Calculated properties

## C<sub>3</sub>F<sub>3</sub>La<sub>2</sub>O<sub>9</sub>Y (space group Amm2)
GGA-PBEsol results
calculated bandgap energy: 4.3 eV